First-principles data

FeRh₂S₄ in Fd3̄m, No. 227, (100) facet, terminated by 2 S over 2 Rh, from the bulk band edges; DFT-HSE06; ionization potential 6.46 eV
LuMoO₄Br in P1̄, No. 2, (001) facet, terminated by O over Br and Mo, from the bulk band edges; DFT-r2SCAN; ionization potential 8.33 eV
Zr(AsO4)F in C2/m, (110) surface, ending in F over O, from the bulk band edges; DFT-r2SCAN; ionization potential 9.30 eV
In3GaSb4 in P-43m, (110) surface, ending in Sb over 2 In, from the bulk band edges; DFT-HSE06; ionization potential 4.78 eV
Sr₃Sn₂O₇ in Cmcm, No. 63, (111) facet, terminated by O over 2 Sr, from the bulk band edges; DFT-HSE06; ionization potential 5.58 eV
ordered Mg₀.₂₅Zn₀.₇₅S in Pm, No. 6, (001) facet, terminated by ZnS over ZnS and ZnS, from the bulk band edges; DFT-r2SCAN; ionization potential 6.61 eV
Si₂(CN₂)N₂ in Aea2, No. 41, (100) facet, terminated by N over Si, from the bulk band edges; DFT-HSE06; ionization potential 7.68 eV
Y3MoO7 in C2221, (001) surface, ending in 2 O over YMo, from the bulk band edges; r2SCAN+U; ionization potential 4.89 eV
Ba3Er2O5Cl2 in I4/mmm, (001) surface, ending in Cl over Ba, from the bulk band edges; DFT-HSE06 (remark: 4f levels left out); ionization potential 6.47 eV
NaBaPdH₃ in P6₃/mmc, No. 194, (101̄1) facet, terminated by a half-occupied layer of Na over BaH, from the bulk band edges; DFT-HSE06; ionization potential 2.94 eV
Na₂UO₂(BO₃) in Cmcm, No. 63, (110) facet, terminated by O over O, from the bulk band edges; DFT-HSE06; ionization potential 5.62 eV
La₂MgRuO₆ in R3̄, No. 148, (101̄1) facet, terminated by O over LaO, O and Ru, from the bulk band edges; DFT-r2SCAN; ionization potential 3.56 eV